Within r2SCAN meta-GGA, the Ti6ON2(102) surface (P42/mnm) is found to have a surface energy of 2.59 J/m2.

Within r2SCAN meta-GGA, the Pb16Zn4HfTi3Nb8O48(001) surface (Cm) is found to have a surface energy of 0.83 J/m2.

Within r²SCAN+rVV10, the DyBiSe3(0001) surface (R3m) is found to have a surface energy of 0.20 J/m2.

The (100) surface of LaOs4Sb12 (Im-3) was studied in r²SCAN+rVV10, where its surface energy equals 1.20 J/m2.

the Zr2PbC(10-10) surface (P63/mmc) was studied in r2SCAN meta-GGA, where its surface energy equals 1.48 J/m2.

Within DFT (PBEsol), the (010) surface of HfTi2Ge (Cmcm) is found to have a surface energy of 2.02 J/m2.

Within r²SCAN+rVV10, the (001) surface of Cs2P3 (Fmmm) is found to have a surface energy of 0.32 J/m2.

the Mn5Si3-type Zr5Si3(10-12) surface (P63/mcm) was studied in r²SCAN+rVV10, where its surface energy equals 2.09 J/m2.

The (221) surface of CsCl-type LaAg (Pm-3m) was studied in r2SCAN meta-GGA, where its surface energy equals 0.91 J/m2.

the Zr3P(510) surface (P42/n) was studied in DFT (PBEsol), where its surface energy equals 2.02 J/m2.

the PbSb2O6-type calcium metaantimonate(11-22) surface was studied in r2SCAN meta-GGA, where its surface energy equals 1.16 J/m2.

The (112) surface of LaInS3 (Pnma) was studied in r2SCAN meta-GGA, where its surface energy equals 0.59 J/m2.

The (011) surface of Y3RuO7 (C2221) was studied in r2SCAN meta-GGA, where its surface energy equals 1.05 J/m2.

Within r2SCAN meta-GGA, the Hf2Al(321) surface (I4/mcm) is found to have a surface energy of 2.10 J/m2.

Within r2SCAN meta-GGA, the Ag3P11(021) surface (Cm) (remark: may be polar) is found to have a surface energy of 0.52 J/m2.

the ScTe2(001) surface (Pnma) was studied in r²SCAN+rVV10, where its surface energy equals 0.46 J/m2.

The (100) surface of Fe6Ga2B (Fm-3m) was studied in r2SCAN meta-GGA, where its surface energy equals 1.85 J/m2.

the D023 zirconium trialuminide(114) surface (I4/mmm) was studied in r2SCAN meta-GGA, where its surface energy equals 1.50 J/m2.

Within r²SCAN+rVV10, the (100) surface of Zn2Sn2As3P (C2) is found to have a surface energy of 0.88 J/m2.

The (1-10) surface of Bi16TiO19(SO3)7 (P1) was studied in r2SCAN meta-GGA, where its surface energy equals 0.55 J/m2.

the Na2Se2O7(110) surface (P-1) was studied in r2SCAN meta-GGA, where its surface energy equals 0.23 J/m2.

Within r2SCAN meta-GGA, the Fe2Co13(010) surface (C2/m) is found to have a surface energy of 2.49 J/m2.

Within DFT (PBEsol), the Co2NiGe2(101) surface (Pmma) (non-spin-polarized) is found to have a surface energy of 2.08 J/m2.

the TbNi3Cu2(11-21) surface (P6/mmm) (non-spin-polarized) was studied in r2SCAN meta-GGA, where its surface energy equals 1.85 J/m2.